DFT results

indium- and tantalum-codoped HfO₂, space group Pbcn (No. 60), cation-site fractions 3.12% In and 3.12% Ta, stress-free, one quasi-random Hf30InTaO64 cell | PBEsol (remark: not checked against measurements) | pseudocubic short-axis length: 4.901 Å | bpc (apc ≤ bpc ≤ cpc): 5.200 Å | largest of the three pseudocubic cell lengths: 5.720 Å
Ge-substituted Hf₀.₅Zr₀.₅O₂ (monoclinic, P21/c) with a Ge cation fraction of 6.25%, clamped to the polar phase's (001) plane at +3% biaxial strain, in its own lowest orientation, one quasi-random Hf15Zr15Ge2O64 cell | r²SCAN (remark: not checked against measurements) | pseudocubic short-axis length: 5.079 Å | bpc (apc ≤ bpc ≤ cpc): 5.179 Å | largest of the three pseudocubic cell lengths: 5.461 Å
monoclinic (P21/c) ZrO2 with Mn on 9.38% of the cation sites and compensating vacancies on 4.69% of the O sites, stress-free, one quasi-random Zr29Mn3O61 cell | r2SCAN+rVV10 (remark: not checked against measurements) | pseudocubic short-axis length: 5.157 Å | bpc (apc ≤ bpc ≤ cpc): 5.187 Å | largest of the three pseudocubic cell lengths: 5.312 Å
Ga-doped polar orthorhombic Hf₀.₅Zr₀.₅O₂ (Pca2₁) with Ga on 6.25% of cation sites and charge-compensating vacancies on 1.56% of O sites, clamped to the polar phase's (111) plane at +2% biaxial strain, in its own lowest orientation, one quasi-random Hf15Zr15Ga2O63 cell | LDA (remark: not checked against measurements) | pseudocubic short-axis length: 5.016 Å | bpc (apc ≤ bpc ≤ cpc): 5.037 Å | largest of the three pseudocubic cell lengths: 5.234 Å
tetragonal (P42/nmc) Hf₀.₅Zr₀.₅O₂:La with La at a cation-site fraction of 12.5% and compensating V_O at an O-site fraction of 3.12%, clamped to the polar phase's (001) plane at -2% biaxial strain, in its own lowest orientation, one quasi-random Hf14Zr14La4O62 cell | r2SCAN+rVV10 (remark: not checked against measurements; the tetragonal cell is distorted, and is tetragonal only on average) | pseudocubic short-axis length: 5.009 Å | bpc (apc ≤ bpc ≤ cpc): 5.182 Å | largest of the three pseudocubic cell lengths: 5.227 Å
aluminum-doped HfO₂, antipolar orthorhombic phase (Pbca), 6.25% of cation sites doped, 1.56% of oxygen sites vacant as compensation, clamped to the polar phase's (111) plane at +2% biaxial strain, in its own lowest orientation, one quasi-random Hf30Al2O63 cell | PBEsol (remark: not checked against measurements) | pseudocubic short-axis length: 5.033 Å | bpc (apc ≤ bpc ≤ cpc): 5.051 Å | largest of the three pseudocubic cell lengths: 5.241 Å
tetragonal (P42/nmc) Hf₀.₅Zr₀.₅O₂:Ca with Ca at a cation-site fraction of 6.25% and compensating V_O at an O-site fraction of 3.12%, clamped to the polar phase's (001) plane at 0% biaxial strain, in its own lowest orientation, one quasi-random Hf15Zr15Ca2O62 cell | r2SCAN+rVV10 (remark: not checked against measurements; the tetragonal cell is distorted, and is tetragonal only on average) | pseudocubic short-axis length: 5.045 Å | bpc (apc ≤ bpc ≤ cpc): 5.090 Å | largest of the three pseudocubic cell lengths: 5.257 Å
t-Hf₀.₅Zr₀.₅O₂ (P42/nmc), clamped to the polar phase's (111) plane at -2% biaxial strain, in its own lowest orientation, one quasi-random Hf16Zr16O64 cell | r2SCAN+rVV10 (remark: not checked against measurements; the tetragonal cell is distorted, and is tetragonal only on average) | pseudocubic short-axis length: 5.112 Å | bpc (apc ≤ bpc ≤ cpc): 5.115 Å | largest of the three pseudocubic cell lengths: 5.263 Å
vacancy-compensated Sm-doped ZrO₂ (monoclinic, P21/c) with 12.5% Sm on cation sites and 3.12% vacancies on O sites, stress-free, one quasi-random Zr28Sm4O62 cell | LDA (remark: not checked against measurements) | pseudocubic short-axis length: 5.145 Å | bpc (apc ≤ bpc ≤ cpc): 5.207 Å | largest of the three pseudocubic cell lengths: 5.281 Å
Ge-substituted ZrO₂ with the tetragonal P42/nmc structure and an Ge cation fraction of 6.25%, clamped to the polar phase's (111) plane at +1% biaxial strain, in its own lowest orientation, one quasi-random Zr30Ge2O64 cell | r²SCAN (remark: not checked against measurements) | pseudocubic short-axis length: 5.086 Å | bpc (apc ≤ bpc ≤ cpc): 5.108 Å | largest of the three pseudocubic cell lengths: 5.253 Å
Ce-substituted Hf₀.₅Zr₀.₅O₂ (monoclinic, P21/c) with a Ce cation fraction of 6.25%, clamped to the polar phase's (001) plane at -2% biaxial strain, in its own lowest orientation, one quasi-random Hf15Zr15Ce2O64 cell | r2SCAN+rVV10 (remark: not checked against measurements) | pseudocubic short-axis length: 4.965 Å | bpc (apc ≤ bpc ≤ cpc): 5.165 Å | largest of the three pseudocubic cell lengths: 5.372 Å
vacancy-compensated Al-doped Hf₀.₅Zr₀.₅O₂ (monoclinic, P21/c) with 6.25% Al on cation sites and 1.56% vacancies on O sites, clamped to the polar phase's (111) plane at -2% biaxial strain, in its own lowest orientation, one quasi-random Hf15Zr15Al2O63 cell | PBEsol (remark: not checked against measurements; the monoclinic phase is strongly distorted) | pseudocubic short-axis length: 5.019 Å | bpc (apc ≤ bpc ≤ cpc): 5.144 Å | largest of the three pseudocubic cell lengths: 5.317 Å